Computed values

Formula & Symmetry & Case & Functional & Remark & Result & experiment \\
\hline
Bi2Sb2S3Te3 & - & Cd substituting for Bi in a sheet, 1 in 4 & DFT-HSE06 & - & theoretical widest gap in the density of states around E_F 1.057 eV; theoretical energy separation between the highest filled and lowest empty states 0.000 eV; largest atomic spin magnetic moment 0.170 Bohr magnetons & - \\
niobium disulphide & - & arsenic replacing sulfur (As_S) in a sheet, 1-in-24 replacement & DFT-r2SCAN & - & lattice parameter a 3.409 Å; vertical distance between the top and bottom atoms 3.334 Å; mean dopant–neighbour distance over the 3 closest atoms 2.601 Å; change in the in-plane area per atom 0.878 % & - \\
TaSn2Se6 & C2/m & - & r²SCAN+D3(BJ) & - & avg. interlayer spacing 6.237 Å & - \\
Cd2Zn3S2Se3 & R3m, no. 160 & (11-20) surface plane, 4.0 Å thick film & DFT-HSE06 & - & E_surf 0.26 J/m^2 & - \\
Zn8Se4TeS3 & R3m, no. 160 & - & B1WC & doubtful: it includes the strain energy of another functional's geometry & mixing enthalpy with respect to R3m Zn2SeTe and R3m Zn2SeS 14.09 meV/atom & - \\
Mn2Hg5 & P4/mbm, no. 127 & (100) surface plane, 9.7 Å thick film & HSEsol & doubtful: it includes the strain energy of another functional's geometry & E_surf 0.65 J/m^2 & - \\
Ca2Ir2In & - & (100) film, about 10 Å thick (on the ordered crystal's own axes), with Y for the outermost Ca & DFT-PBEsol & - & average nearest-neighbour interatomic distance 2.659 Å; vertical distance between the top and bottom atoms 9.210 Å; shortest interatomic distance between a substituted site and the remainder of the film 2.831 Å & - \\
Ba2IrPt3Ge4 & P-4m2, no. 115 & cesium replacing barium (Cs_Ba), 1-in-8 replacement & DFT-PBEsol & - & density of states within about 0.4 eV of the Fermi energy 0.570 states/eV per atom & - \\
Rb2Au2SeTe & Amm2, no. 38 & - & DFT-PBEsol & - & electron effective mass 0.42 m₀ & - \\
Mg2SiO4 & Fd-3m & - & DD-RSH-CAM & - & theoretical widest gap in the density of states around E_F 9.363 eV; theoretical energy separation between the highest filled and lowest empty states 9.363 eV & Mg2SiO4 (forsterite, olivine, Pnma): band gap = 8.8 eV (approximate) \\
SrMgCu2Si2 & P-3m1, no. 164 & neutral hydrogen interstitial (H_i), periodic cell with 24 atoms & r²SCAN+SOC & - & density of states within about 0.4 eV of the Fermi energy 0.338 states/eV per atom & - \\
wolframite-type scandium orthoniobate & P2/c, no. 13 & (110) surface plane, 7.3 Å thick film & HSE12s & - & electron affinity 3.19 eV & - \\
CsBeCl3 & C2/m, no. 12 & - & DFT-PBEsol & - & bulk modulus B_0 13 GPa & - \\
CuZn2WO6 & P1, no. 1 & neutral vacancy on the oxygen sublattice (V_O) (site 1 of 6), periodic cell with 30 atoms & DFT-PBEsol & - & total spin moment m_s of the cell 1 Bohr magnetons; largest atomic spin magnetic moment 0.387 Bohr magnetons & - \\
Pu2TaRh9 & P-3m1, no. 164 & (0001) surface plane, 6.8 Å thick film & DFT-r2SCAN & - & average nearest-neighbour interatomic distance 2.695 Å; extent of the slab's atomic coordinates along the surface normal 4.807 Å; minimum distance between any two atoms 2.665 Å & - \\
Ga2SnI6 & R3, no. 146 & 2D slab, 1L & r²SCAN+D3(BJ) & - & VBM depth below vacuum 6.17 eV & - \\